aqueous HF/H$_3$O⁺ cleavage of the Ge–Ge bond in Ge(OH)$_3$–GeH$_3$, a cluster model for germanium, associative mechanism, 3 additional explicit waters, preformed etchant complex at 1 mol/L; PBE0-D3(BJ)/SMD//B3LYP-D4 (remark: this method missed its lab check; in ωB97M-V/SMD it lies below a neighboring minimum, so is no barrier from that side); Gibbs energy of the third transition state relative to the separated reactants (H transfer, 25 °C) 164.1 kJ/mol
anionic H$_2$PO$_4$⁻ cleavage of the Sn-O bond of the Sn(CH$_3$)(OH)$_2$-OSn(OH)$_2$CH$_3$ cluster (tin-oxo resist model) in water, 3 additional explicit water molecules, 1 M etchant, pathway in which the metal first binds the incoming group; r2SCAN-D4/SMD//B3LYP-D4 (remark: this method missed its lab check; no saddle was found, so a constrained structure stands in for it; includes the metal's uptake of water; the metal may hold too few waters; forms with a further bridge, which can be much lower, were left out); Gibbs energy of the third transition state relative to the separated reactants (Sn-O forms and Sn-O breaks, 25 °C) -29.7 kJ/mol
aqueous Si-O scission with OH⁻ as the etching species (SiF$_3$-OSiH$_3$ cluster for SiO$_2$), microsolvated by 4 extra waters, 1 mol/L etchant, associative route; PBE0-D3(BJ)/SMD//B3LYP-D4 (remark: this method missed its lab check; in ωB97M-V/SMD it lies below a neighboring minimum, so is no barrier from that side); Gibbs energy of the third transition state relative to the separated reactants (2 H transfers, 25 °C) -13.0 kJ/mol; Gibbs energy of the fourth transition state relative to the separated reactants (H transfer, 25 °C) -15.9 kJ/mol
aqueous cleavage of the Si-O bond of Si-OH at a corner of the cage Si4O6, whose other corners bear H (a cluster model of SiO2) by HF, microsolvated by 3 extra waters, 1 mol/L etchant, associative route; r2SCAN-D4/SMD//B3LYP-D4 (remark: this method missed its lab check); Gibbs energy of the third transition state relative to the separated reactants (Si-O breaks, 25 °C) 38.4 kJ/mol
H$_3$PO$_4$ attack on a Si(OH)$_2$F-OSiH$_3$ cluster representing SiO$_2$ with Si–O bond rupture in aqueous medium, cluster-continuum, 1 added explicit waters, etchant at 1 M, addition–elimination via an adduct; PBE0-D3(BJ)/SMD//B3LYP-D4 (remark: this method missed its lab check; in ωB97M-V/SMD it lies below a neighboring minimum, so is no barrier from that side); Gibbs energy of the third transition state relative to the separated reactants (Si-O breaks, 25 °C) 51.8 kJ/mol
the aqueous cleavage of the Si-O bond of Si(OSiH3)F2-OSiH3 (a cluster model of SiO2) by HF2⁻, no further explicit waters, etchant at 1 mol/L, associative path; r2SCAN-D4/SMD//B3LYP-D4 (remark: this method missed its lab check; with so few waters the separated reactants lie too high, so the etchant seems too reactive); Gibbs energy of the third transition state relative to the separated reactants (Si-O breaks, 25 °C) -12.0 kJ/mol; Gibbs energy of the product complex relative to the separated reactants (25 °C) -33.5 kJ/mol
Nb–O bond cleavage in NbO(OH)2-ONbO(OH)2 (a cluster model of Nb2O5) by HF2⁻ in aqueous solution, 3 further explicit waters, etchant at 1 mol/L, a path on which the metal first binds the new group; PBE0-D3(BJ)/SMD//B3LYP-D4 (remark: this method missed its lab check; no saddle was found, so a constrained structure stands in for it; includes the metal's uptake of water; the metal may hold too few waters; forms with a further bridge, which can be much lower, were left out); Gibbs energy of the third transition state relative to the separated reactants (Nb-O breaks, 25 °C) -31.8 kJ/mol
Ge–O scission reaction between HCl and a water-solvated germanium silicate cluster (GeF$_3$-OSi(OH)$_3$), associative mechanism, 3 additional explicit waters, preformed etchant complex at 1 mol/L; LC-ωPBE-D3(BJ)/SMD//B3LYP-D4 (remark: this method missed its lab check; in ωB97M-V/SMD it lies below a neighboring minimum, so is no barrier from that side); Gibbs energy of the third transition state relative to the separated reactants (H transfer, 25 °C) -31.1 kJ/mol; Gibbs energy of the fourth transition state relative to the separated reactants (H transfer, 25 °C) -20.2 kJ/mol
HF attack on a Ga(OH)$_2$(H$_2$O)-AsH$_2$ cluster representing GaAs with Ga–As bond rupture in aqueous medium, 1 extra explicit water, etchant concentration 1 mol dm⁻³, route on which the metal binds the new group first; PBE0-D3(BJ)/SMD//B3LYP-D4 (remark: this method missed its lab check; in ωB97M-V/SMD it lies below a neighboring minimum, so is no barrier from that side; includes the metal's uptake of water; the metal may hold too few waters); Gibbs energy of the third transition state relative to the separated reactants (Ga-As breaks, 25 °C) 4.5 kJ/mol
Si–O bond cleavage in Si(OH)$_3$-OAs(OH)$_2$ (a cluster model of As-doped oxide) by H$_2$F$_3$⁻ in aqueous solution, microsolvated by 3 extra waters, 1 mol/L etchant, associative route; r2SCAN-D4/SMD//B3LYP-D4 (remark: this method missed its lab check; in ωB97M-V/SMD it lies below a neighboring minimum, so is no barrier from that side); Gibbs energy of the third transition state relative to the separated reactants (Si-O breaks and H transfer, 25 °C) 12.7 kJ/mol
HF$_2$⁻ attack on the Ge-Ge bond of Ge(OH)-Ge in water, at a corner site of a ten-atom Ge cluster capped with H that models a Ge(111) surface, microsolvated by 3 extra waters, 1 mol/L etchant, associative route; PBE0-D3(BJ)/SMD//B3LYP-D4 (remark: this method missed its lab check; in ωB97M-V/SMD it lies below a neighboring minimum, so is no barrier from that side); Gibbs energy of the third transition state relative to the separated reactants (2 H transfers, 25 °C) 126.0 kJ/mol; Gibbs energy of the fourth transition state relative to the separated reactants (H transfer, 25 °C) 128.5 kJ/mol
GeH$_2$F-SiH$_3$ + HO$_2$⁻ reaction in aqueous solution (Ge–Si bond oxidation, SiGe cluster model), extra explicit H2O: 3, etchant: 1 mol/L, reaction type: multistep oxidation; PBE0-D3(BJ)/SMD//B3LYP-D4 (remark: this method missed its lab check; no saddle was found, so a constrained structure stands in for it); Gibbs energy of the third transition state relative to the separated reactants (Ge-Si breaks, 25 °C) 12.3 kJ/mol
the aqueous cleavage of the Si-N bond of Si(NH2)F2-NHSiH3 (a cluster model of silicon nitride) by OH⁻ with N(CH3)4⁺, 3 further explicit waters, etchant at 1 mol/L, its parts already together, associative path; r2SCAN-D4/SMD//B3LYP-D4 (remark: this method missed its lab check; in ωB97M-V/SMD it lies below a neighboring minimum, so is no barrier from that side); Gibbs energy of the third transition state relative to the separated reactants (Si-N breaks and H transfer, 25 °C) -5.2 kJ/mol
cleavage of the Si–O bond in the Hf silicate model cluster Si(OH)$_3$-OHf(OH)$_3$ by aqueous H$_3$PO$_4$, microsolvated by 3 extra waters, 1 mol/L etchant, associative route; ωB97M-V/SMD//B3LYP-D4 (remark: this method missed its lab check; in ωB97M-V/SMD it lies below a neighboring minimum, so is no barrier from that side; includes the metal's uptake of water; the metal may hold too few waters; forms with a further bridge, which can be much lower, were left out); Gibbs energy of the third transition state relative to the separated reactants (H transfer, 25 °C) -11.1 kJ/mol
reaction Ge(OH)F$_2$-GeH$_3$ + H2O (Ge-Ge cleavage, aqueous, Ge cluster model), associative reaction in pure water with 3 more waters included explicitly; r2SCAN-D4/SMD//B3LYP-D4 (remark: this method missed its lab check; in ωB97M-V/SMD it lies below a neighboring minimum, so is no barrier from that side); Gibbs energy of the third transition state relative to the separated reactants (H transfer, 25 °C) 154.1 kJ/mol
wet-etch step in which aqueous HF$_2$⁻ and NH$_4$⁺ together break the W-O bond of the WO$_3$ model WO$_2$(OH)-OWO$_2$OH, 1 M pre-complexed etchant, +3 explicit H2O, new metal-ligand bond forms first; LC-ωPBE-D3(BJ)/SMD//B3LYP-D4 (remark: this method missed its lab check; the vibrations don't confirm a saddle; includes the metal's uptake of water; the metal may hold too few waters; forms with a further bridge, which can be much lower, were left out); Gibbs energy of the third transition state relative to the separated reactants (W-O breaks, 25 °C) -52.7 kJ/mol
the aqueous cleavage of the Sc-N bond of ScCl2(H2O)-NHSc(OH)2(H2O) (a cluster model of ScN) by HF2⁻, 3 further explicit waters, etchant at 1 mol/L, a path on which the metal first binds the new group; ωB97M-V/C-PCM//B3LYP-D4 (remark: this method missed its lab check; no saddle was found, so a constrained structure stands in for it; includes the metal's uptake of water; the metal may hold too few waters; forms with a further bridge, which can be much lower, were left out); Gibbs energy of the third transition state relative to the separated reactants (Sc-N breaks and H transfer, 25 °C) -147.4 kJ/mol
Si–Si bond cleavage by aqueous NH$_2$O⁻ at the (100)-like SiH$_2$-Si edge site of the H-terminated Si10 cage cluster, microsolvated by 3 extra waters, 1 mol/L etchant, associative route; LC-ωPBE-D3(BJ)/SMD//B3LYP-D4 (remark: this method missed its lab check; no saddle was found, so a constrained structure stands in for it; in ωB97M-V/SMD it lies below a neighboring minimum, so is no barrier from that side); Gibbs energy of the third transition state relative to the separated reactants (Si-O forms, 25 °C) 68.1 kJ/mol
HF attack on a SiF$_3$-OSiH$_3$ cluster representing SiO$_2$ with Si–O bond rupture in aqueous medium, microsolvated by 4 extra waters, 1 mol/L etchant, associative route; DLPNO-CCSD(T)/CBS//B3LYP-D4 plus ωB97M-V/SMD solvation (remark: this method missed its lab check; in ωB97M-V/SMD it lies below a neighboring minimum, so is no barrier from that side); Gibbs energy of the third transition state relative to the separated reactants (H transfer, 25 °C) 16.3 kJ/mol
H$_3$PO$_4$ attack on a Ga(OH)$_2$(H$_2$O)-PH$_2$ cluster representing GaP with Ga–P bond rupture in aqueous medium, no extra explicit waters, [etchant] = 1 mol/L, route where the incoming group first coordinates the metal; r2SCAN-D4/SMD//B3LYP-D4 (remark: this method missed its lab check; no saddle was found, so a constrained structure stands in for it; in ωB97M-V/SMD it lies below a neighboring minimum, so is no barrier from that side; includes the metal's uptake of water; the metal may hold too few waters); Gibbs energy of the third transition state relative to the separated reactants (Ga-P breaks, 25 °C) -26.7 kJ/mol
Si–N bond scission by aqueous HF/HCl in the SiN_x model cluster Si(NHSiH$_3$)F$_2$-NHSiH$_3$, associative mechanism, 3 additional explicit waters, preformed etchant complex at 1 mol/L; PBE0-D3(BJ)/SMD//B3LYP-D4 (remark: this method missed its lab check); Gibbs energy of the third transition state relative to the separated reactants (Si-O forms, 25 °C) -0.9 kJ/mol; Gibbs energy of the fourth intermediate relative to the separated reactants (adduct, 25 °C) -65.5 kJ/mol; Gibbs energy of the fourth transition state relative to the separated reactants (H transfer, 25 °C) -55.1 kJ/mol; Gibbs energy of the fifth intermediate relative to the separated reactants (adduct, 25 °C) -53.9 kJ/mol; Gibbs energy of the fifth transition state relative to the separated reactants (Si-N breaks, 25 °C) -11.5 kJ/mol; Gibbs energy of the product complex relative to the separated reactants (25 °C) -67.2 kJ/mol
H$_2$F$_3$⁻-induced splitting of the Si–N bond of the water-solvated silicon nitride cluster Si(OH)F$_2$-NHSiH$_3$, microsolvated by 3 extra waters, 1 mol/L etchant, associative route; ωB97M-V/C-PCM//B3LYP-D4 (remark: this method missed its lab check; no saddle was found, so a constrained structure stands in for it); Gibbs energy of the third transition state relative to the separated reactants (Si-N breaks, 25 °C) -3.7 kJ/mol
the aqueous cleavage of the Si-H bond of Si-H at a corner of a ten-atom cage cut from silicon and capped with H, as on a (111) face (a cluster model of silicon) by OH⁻ with N(CH3)4⁺, 3 further explicit waters, etchant at 1 mol/L, its parts already together, associative path; ωB97M-V/C-PCM//B3LYP-D4 (remark: this method missed its lab check; in ωB97M-V/SMD it lies below a neighboring minimum, so is no barrier from that side); Gibbs energy of the third transition state relative to the separated reactants (H transfer, 25 °C) 54.7 kJ/mol
Si-O hydrolysis of SiF$_3$-OGa(OH)$_2$(H$_2$O) (Ga silicate cluster) aided by H$_3$PO$_4$(aq), microsolvated by 3 extra waters, 1 mol/L etchant, associative route; LC-ωPBE-D3(BJ)/SMD//B3LYP-D4 (remark: this method missed its lab check; the vibrations don't confirm a saddle; includes the metal's uptake of water; the metal may hold too few waters; forms with a further bridge, which can be much lower, were left out); Gibbs energy of the third transition state relative to the separated reactants (Si-O breaks and H transfer, 25 °C) 17.1 kJ/mol